CdZn4O5 (space group I-4m2), Cd vacancy | r2SCAN with HSE06 band edges (remark: further charges may be stable) | 0–0 transition energy for electron capture starting from charge state -1: 0.78 eV | E_rel (e⁻ capture at q = -1): 0.33 eV | mean phonon energy ħω for electron capture at q = -1: 51 meV | lower bound on the Huang–Rhys factor S for electron capture in charge state -1: 6.4 | classical ΔEb for nonradiative electron capture at charge -1: 0.15 eV | peak emission energy Eem for electron capture at charge -1 (if radiative): 0.45 eV